formula  symmetry  theory  plasma frequency [eV]  √⟨v_F²⟩ [×10⁵ m/s]  λ × ρ_0 [×10⁻¹⁶ Ω m²]  lowest free-carrier plasma energy [eV]  largest principal value of ω_p [eV]  ρ_0λ along the best axis [×10⁻¹⁶ Ω m²]
LaYBi2  R-3m  r²SCAN+rVV10  1.58  5.50  111  1.56  1.59  111
orthorhombic TiCrMgS4  No. 74  r²SCAN  0.67  1.43  172  0.45  0.92  102
Ag2Mn2AlS6  C2/m  r²SCAN  1.49  2.94  74.7  1.17  1.96  48.9
Ca2LaRh9  R-3m  r²SCAN  3.39  2.88  14.1  2.36  3.81  11.9